First-principles data

Ni2LaCaGe4 [Amm2, no. 38]; r2SCAN; volume: 18.8 Å³ per atom
CuAgKCl5 [C2/c, no. 15]; r2SCAN+U+rVV10; volume: 25.1 Å³ per atom